First-principles data

| Compound | Method | Remark | Result |
|---|---|---|---|
| Zn₀.₆₂₅Cd₀.₃₇₅S/Zn₀.₆₂₅Cd₀.₃₇₅Se heterojunction, pseudomorphic on Zn₀.₈₇₅Mg₀.₁₂₅Se(110) | HSE06+SOC | - | conduction-band offset (Zn₀.₆₂₅Cd₀.₃₇₅Se minus Zn₀.₆₂₅Cd₀.₃₇₅S) 0.0210 eV; valence-band offset (Zn₀.₆₂₅Cd₀.₃₇₅S minus Zn₀.₆₂₅Cd₀.₃₇₅Se) -0.684 eV; computed band gap of Zn₀.₆₂₅Cd₀.₃₇₅S 2.49 eV; computed band gap of Zn₀.₆₂₅Cd₀.₃₇₅Se 1.83 eV |
| Si₀.₃₁₂₅Ge₀.₆₈₇₅/Ge heterojunction, pseudomorphic on Si₀.₆₂₅Ge₀.₃₇₅(001) | HSE06+SOC | - | conduction-band offset (Ge minus Si₀.₃₁₂₅Ge₀.₆₈₇₅) 0.145 eV; valence-band offset (Si₀.₃₁₂₅Ge₀.₆₈₇₅ minus Ge) -0.329 eV; computed band gap of Si₀.₃₁₂₅Ge₀.₆₈₇₅ 0.833 eV; computed band gap of Ge 0.649 eV |
| PbZrO3/BaHf0.75Sn0.25O3 on BaHf0.75Sn0.25O3(001) | a dielectric-dependent hybrid+SOC | this method failed a lab check: barrier for electrons | conduction-band offset (BaHf₀.₇₅Sn₀.₂₅O₃ minus PbZrO₃) 1.67 eV |
| GaAs/Al0.625Ga0.375As0.1875P0.8125 on GaAs(001) | HSE06+SOC | - | conduction-band offset (Al₀.₆₂₅Ga₀.₃₇₅As₀.₁₈₇₅P₀.₈₁₂₅ minus GaAs) -0.0960 eV; valence-band offset (GaAs minus Al₀.₆₂₅Ga₀.₃₇₅As₀.₁₈₇₅P₀.₈₁₂₅) 0.611 eV; computed band gap of GaAs 1.30 eV; computed band gap of Al₀.₆₂₅Ga₀.₃₇₅As₀.₁₈₇₅P₀.₈₁₂₅ 1.82 eV |
| Zn₀.₆₂₅Cd₀.₃₇₅Se/ZnS₀.₃₁₂₅Te₀.₆₈₇₅ heterojunction, pseudomorphic on InP(001) | HSE06+SOC | - | conduction-band offset (ZnS₀.₃₁₂₅Te₀.₆₈₇₅ minus Zn₀.₆₂₅Cd₀.₃₇₅Se) 0.609 eV; valence-band offset (Zn₀.₆₂₅Cd₀.₃₇₅Se minus ZnS₀.₃₁₂₅Te₀.₆₈₇₅) -0.653 eV; computed band gap of Zn₀.₆₂₅Cd₀.₃₇₅Se 1.80 eV; computed band gap of ZnS₀.₃₁₂₅Te₀.₆₈₇₅ 1.75 eV |
| GaAs₀.₁₂₅Sb₀.₈₇₅/Al₀.₃₁₂₅Ga₀.₆₈₇₅As₀.₁₂₅Sb₀.₈₇₅ heterojunction, pseudomorphic on InAs(001) | HSE06+SOC | - | conduction-band offset (Al₀.₃₁₂₅Ga₀.₆₈₇₅As₀.₁₂₅Sb₀.₈₇₅ minus GaAs₀.₁₂₅Sb₀.₈₇₅) 0.274 eV; valence-band offset (GaAs₀.₁₂₅Sb₀.₈₇₅ minus Al₀.₃₁₂₅Ga₀.₆₈₇₅As₀.₁₂₅Sb₀.₈₇₅) 0.156 eV; computed band gap of GaAs₀.₁₂₅Sb₀.₈₇₅ 0.487 eV; computed band gap of Al₀.₃₁₂₅Ga₀.₆₈₇₅As₀.₁₂₅Sb₀.₈₇₅ 0.918 eV |
| Al0.1875Ga0.8125N/In0.0625Al0.25Ga0.6875N on Al0.1875Ga0.8125N(10−10) | HSE06+SOC | - | conduction-band offset (In₀.₀₆₂₅Al₀.₂₅Ga₀.₆₈₇₅N minus Al₀.₁₈₇₅Ga₀.₈₁₂₅N) -0.100 eV; computed band gap of Al₀.₁₈₇₅Ga₀.₈₁₂₅N 3.62 eV; computed band gap of In₀.₀₆₂₅Al₀.₂₅Ga₀.₆₈₇₅N 3.54 eV |
| Zn₀.₀₆₂₅Cd₀.₄₃₇₅Mg₀.₅Se/Cd₀.₃₇₅Mg₀.₆₂₅S₀.₃₇₅Te₀.₆₂₅ heterojunction, pseudomorphic on GaSb(110) | HSE06+SOC | - | conduction-band offset (Cd₀.₃₇₅Mg₀.₆₂₅S₀.₃₇₅Te₀.₆₂₅ minus Zn₀.₀₆₂₅Cd₀.₄₃₇₅Mg₀.₅Se) 0.471 eV; valence-band offset (Zn₀.₀₆₂₅Cd₀.₄₃₇₅Mg₀.₅Se minus Cd₀.₃₇₅Mg₀.₆₂₅S₀.₃₇₅Te₀.₆₂₅) -0.578 eV; computed band gap of Zn₀.₀₆₂₅Cd₀.₄₃₇₅Mg₀.₅Se 2.23 eV; computed band gap of Cd₀.₃₇₅Mg₀.₆₂₅S₀.₃₇₅Te₀.₆₂₅ 2.12 eV |